Computed values

| crystal | symmetry | theory | remark | elastic stiffness c44 [GPa] | ν (Hill average) | aggregate compressional wave velocity V_P [km/s] | transverse wave speed c_T in a polycrystalline solid [km/s] | Debye temperature from elastic constants [K] |
|---|---|---|---|---|---|---|---|---|
| Zn2Hg5S7 | I-4m2, #119 | DFT-PBEsol | - | 28.32 | 0.364 | 3.635 | 1.680 | 196.9 |
| Pb3Mn2Se2Te3 | R3m, #160 | SevenNet-l3i5 (machine-learned potential) | not the ground state | 27.50 | 0.293 | 3.035 | 1.642 | 177.7 |